First-principles data

## BaIrPdGe2 (space group I-4m2, No. 119)
r²SCAN results
permittivity at 633 nm (ε1): -3.4
permittivity at 633 nm (ε2): 13

## SmMnTeO6 (space group Cc)
r²SCAN+U results
electron mass (at 9° from the normal to the bc plane): 5.0 m_e
electron mass (along b): 6.2 m_e
electron mass (at 9° from c): 24 m_e

## Ca2Ag2Ge (space group C2/c, No. 15)
r²SCAN results
shear modulus: 19.6 GPa
Young's modulus: 52.6 GPa
Poisson ratio: 0.34
density: 5.37 g/cm³
hydrostatic bulk modulus: 54.9 GPa
universal anisotropy index: 2.7

## K2Mg(SO4)2·2H2O (space group P-1)
r²SCAN shifted to the HSE06 gap results
refractive index at 589 nm (at 6° from a): 1.53
refractive index at 589 nm (nearly perpendicular to the ab plane): 1.55
refractive index at 589 nm (at 28° from b): 1.57

## Rb2CuICl3 (space group Aea2, No. 41)
r²SCAN+U+rVV10 results
calculated least direct gap: 1.22 eV
calculated band gap with spin-orbit coupling: 1.13 eV

## Sr4Zr4O11 (space group Pm, No. 6)
r²SCAN shifted to the HSE06 gap results
refractive index at long wavelengths: 2.38
electronic permittivity: 5.69
refractive index at 589 nm: 2.16
birefringence at long wavelengths: 0.091
birefringence at 589 nm: 0.535
onset of direct absorption at 1 per μm: 0.85 eV

## Mg2MoO4(SeO3) (space group P21, No. 4)
r²SCAN results
gap slope with pressure: 37.0 meV/GPa
calculated gap slope with log volume: -1.73 eV
calculated least direct gap slope with log volume: -0.82 eV
hydrostatic bulk modulus: 46.7 GPa

## Ag4AuGa3 (space group I4/mmm)
r²SCAN results
plasma frequency: 7.69 eV
rms Fermi velocity: 11.3 ×10⁵ m/s
resistivity times mean free path: 9.92 ×10⁻¹⁶ Ω m²
lowest plasma frequency: 6.75 eV
highest plasma frequency: 8.12 eV
resistivity times mean free path along best axis: 8.86 ×10⁻¹⁶ Ω m²